With r2SCAN meta-GGA, we obtain for the (13-1) surface plane of NaPt2Au3O6 in #12 a surface energy σ of 1.0 J/m2.
Calculations on the (11-20) surface of Ga4Sb3As in P3m1 with r2SCAN+rVV10 yield a surface energy σ of 0.6 J/m2.
With r2SCAN meta-GGA, we obtain for the (310) surface of La2Ti3O9 in I23 a surface energy σ of 0.9 J/m2.
With r2SCAN meta-GGA, we obtain for the (110) surface plane of Be2GaSi2N5 in #9 (remark: may be polar) a surface energy σ of 2.1 J/m2.